Simulation summary

| compound | case | theory | remark | effective correlation energy U_eff [eV] |
|---|---|---|---|---|
| N on O's site in amorphous InGaZnO4 | at an O site originally bonded to Ga at 1.89 Å, Ga at 1.89 Å, In at 2.20 Å | HSE06 (relaxed in HSE06) | a learned potential made the glass; not checked against measurements, and a related check on crystals missed; one site in one model | 0.08 |